- C8La (No. 191): DFT (PBEsol) mean atomic volume 11 Å³/atom
- Ga3Pd2RhSc3 (No. 189): SevenNet-0 (machine-learned potential) (remark: without LO-TO splitting) ω_max(Γ) 198 1/cm
- B2 SmTl: r2SCAN meta-GGA ⟨v_F⟩ 1.025 10⁵ m/s, largest single-site spin moment (m_max) 5.426 Bohr magnetons
- CGe2Si5 (No. 156), neutral C(Si) defect (site 4 of 5), 32-atom supercell, elemental reference states: WC (remark: doubtful: it includes the strain energy of another functional's geometry) formation enthalpy 1.0 eV
- Al4NbZr (No. 216): optB88-vdW near-Fermi-level density of states (DOS, window half-width ≈ 0.4 eV) 0.426 states/eV per atom
- BaCaGa2Pt2 (No. 164), Mg(Ca) defect, 1/4 substitution: r2SCAN meta-GGA cell length a 4.433 angstrom, average of the 12 shortest interatomic distances from the doping site 2.959 angstrom, atomic volume change ΔΩ/Ω_0 -2.921 %
- Al2GaTe3 (No. 12), Si(Al) defect (next to 1 Al and 3 Te), 1/12 substitution: BLYP+D3(BJ) (remark: doubtful: it includes the strain energy of another functional's geometry) substitution energy E_sub 2.0 eV
- AlGa2In2P3S3 (No. 25): r2SCAN meta-GGA bulk elastic modulus 53 GPa
- Al6CaPt4 (No. 187), In(Al) defect (5-fold site), 1/18 substitution: r²SCAN+SOC (remark: doubtful: it includes the strain energy of another functional's geometry) substitution energy E_sub 1.1 eV
- Mg3Ru (No. 139), (100) face, 6.1 Å thick layer: r2SCAN meta-GGA (remark: doubtful: the cell's symmetry or starting geometry may have kept it from a lower structure) near-Fermi-level density of states (DOS, window half-width ≈ 0.2 eV) 0.848 states/eV per atom
- Se3Te5Zr4 (No. 6): PET-MAD-S 1.6 (machine-learned potential) (remark: doubtful: it includes the strain energy of another functional's geometry) heat of formation -1.3 eV atom⁻¹
- As3In5Sb2 (No. 12), (100) face, 9.3 Å thick layer: DFT-LDA WF 4.7 eV
- BaCuFSe (No. 129): HSE06 hybrid DFT theoretical widest band gap in the vicinity of the Fermi level 2.579 eV, theoretical energy separation between the highest filled and lowest empty states 2.579 eV; vs expt.: band gap 3.0 eV (P4/nmm, 298 K, bulk, undoped)
- Ca2CuGa4Ni3 (No. 115), neutral Ni(Ga) defect (site 3 of 3), 30-atom supercell, elemental reference states: PET-OMat-S (machine-learned potential) formation enthalpy 1.0 eV
- PbSe (P63/mmc), (10-10) surface, 14.6 Å film: r2SCAN meta-GGA valence band maximum below the vacuum level 4.8 eV
- K2NbO6Ru (No. 225), neutral V(Ru) defect, cell size N_atoms = 40: HSE06 hybrid DFT (remark: doubtful: the cells may be in different spin or electronic states, so their differences needn't come from the stated change) near-Fermi-level density of states (DOS, window half-width ≈ 0.4 eV) 0.358 states/eV per atom
- HfMoSi (No. 189), (10-10) face, 18.2 Å thick layer: r2SCAN meta-GGA WF 4.1 eV
- CuMoZr2 (No. 225), neutral H(i) defect, cell size N_atoms = 32: WC near-Fermi-level density of states (DOS, window half-width ≈ 0.4 eV) 0.721 states/eV per atom
- AgAu9In2 (No. 123): r2SCAN meta-GGA cell length a 4.149 angstrom, unit-cell edge length c 12.60 angstrom
- AgMo4Pt3 (No. 35), neutral V(Ag) defect, cell size N_atoms = 32: DFT (PBEsol) near-Fermi-level density of states (DOS, window half-width ≈ 0.4 eV) 0.700 states/eV per atom
- AsOF (P21), neutral As vacancy, 36-atom cell: DSH (remark: doubtful) theoretical widest band gap in the vicinity of the Fermi level 3.647 eV
- AlInTe4Zn (No. 82), Zr(In) defect, 1/5 substitution: PET-OMat-S (machine-learned potential) substitution energy E_sub -0.1 eV
- TiIrGe (P-62c): DFT (PBEsol) near-Fermi-level density of states (DOS, window half-width ≈ 0.4 eV) 0.459 states/eV per atom
- BaAu2GaAl (I-4m2), (100) surface, 6.7 Å film: r2SCAN meta-GGA mean NN distance 2.757 angstrom, vertical distance between the film's topmost and bottommost nuclei 4.538 angstrom, closest atom–atom distance 2.558 angstrom
- SSe7Sn3V (No. 8): rVV10 net spin moment 0.1 μ_B/atom
- antifluorite GeMg2 (No. 225), In(Mg) defect, 1/16 substitution: r2SCAN meta-GGA cell length a 6.377 angstrom, average of the 4 shortest interatomic distances from the doping site 2.801 angstrom, atomic volume change ΔΩ/Ω_0 1.088 %
- Zr3CoRh2Cu3Si6 (F222): DFT (PBEsol) heat of formation -0.8 eV atom⁻¹
- OSc3Sn (No. 127), (100) face, 9.2 Å thick layer: optB88-vdW near-Fermi-level density of states (DOS, window half-width ≈ 0.2 eV) 1.239 states/eV per atom
- C4Ge5Si (No. 8): DFT (PBEsol) heat of formation 0.4 eV atom⁻¹
- Cu3PSSe3 (No. 8), Bi(Se) defect (site 1 of 2), 1/12 substitution: DFT (PBEsol) substitution energy E_sub 1.3 eV
- N2ScZr (No. 166): HSE06 hybrid DFT near-Fermi-level density of states (DOS, window half-width ≈ 0.4 eV) 0.186 states/eV per atom
- Ti3In3Al2, (10-10) film, about 13 Å thick (on the ordered crystal's own axes), with Ga for the outermost Al: SOGGA near-Fermi-level density of states (DOS, window half-width ≈ 0.2 eV) 0.749 states/eV per atom